DFT results

Q: What does rev-vdW-DF2 give for Zr2O2TeS [Cm]?
A: The ΔE_mix vs. P63mc ZrOTe and P63mc ZrOS is 43.58 meV atom⁻¹.